According to DFT-LDA, Zr6MnPb2 in P-62m has a volume of 21 Å³/atom.

According to GFN1-xTB (tight binding), Al₃InNPAs₂ in Pmm2 has a volume of 20 Å³/atom.

According to PET-OMat-S (machine-learned potential), Ni₂ZnAl₂ in P3̄m1 has a volume of 14 Å³/atom.

According to r2SCAN meta-GGA, Cs₄AcY₃Te₈ in C2/m has a volume of 41 Å³/atom.

At the r2SCAN+D3(BJ) level, In₃Ga₃SeTe₅ in Cm shows a volume of 32 Å³/atom.

At the MACE-MPA-0 (machine-learned potential) level, SrCaPd₂O₆ in Amm2 shows a volume of 12 Å³/atom.

According to PET-MAD-S 1.6 (machine-learned potential), Zr₃CP in Cmcm has a volume of 17 Å³/atom.

At the EAM (force field) level, WMo9 in P4/mmm shows a volume of 16 Å³/atom.

According to DFT (PBEsol), Ni2InSnBi2 in P42/mcm has a volume of 22 Å³/atom.

At the r2SCAN meta-GGA level, Mg2PdIn in P4/mmm shows a volume of 18 Å³/atom.

At the rev-vdW-DF2 level, TiMo₂NbTe₄Se₄ in Pm shows a volume of 23 Å³/atom.

At the MACE-MPA-0 (machine-learned potential) level, SrMg₃La₂ in P4/mmm shows a volume of 33 Å³/atom.